MgTi2Au3 (space group P4/mmm)
functional: HSE06
frequency of the lowest Γ-point optical mode (negative values denote imaginary frequencies): 57.88 cm⁻¹

orthorhombic ordered Sr2Si0.5Ge0.5O4 (space group F222, no. 22), shear strain of +2.25% between the [100] and [001] directions
functional: B3LYP
frequency of the lowest Γ-point optical mode (negative values denote imaginary frequencies): 74.44 cm⁻¹

monoclinic ordered InSn0.5Ge0.5Te2 (space group P2/m, no. 10)
functional: PBEsol
frequency of the lowest Γ-point optical mode (negative values denote imaginary frequencies): 33.00 cm⁻¹

tetragonal Nb2Co (space group I4/mmm, no. 139)
functional: r²SCAN
frequency of the lowest Γ-point optical mode (negative values denote imaginary frequencies): 139.4 cm⁻¹